DFT results

GGA-PBEsol gives monoclinic C2Cr3N2Ti (space group C2/m) an average volume per atom of 8 A^3/atom. GGA-PBEsol gives trigonal CoN2Ti (space group P3m1) a lowest q = 0 optical phonon frequency ν_opt (minus sign if imaginary) of 152.0 1/cm.